{"compound": "gaseous BPhCl2", "system": "name: dichloro(phenyl)borane", "method": "ωB97M-V//ωB97X-D3(BJ)", "C 2p character of the orbital vacated on vertical ionization [%]": 98, "hole-orbital RMS radius (vertical ionisation) [angstrom]": 1.8}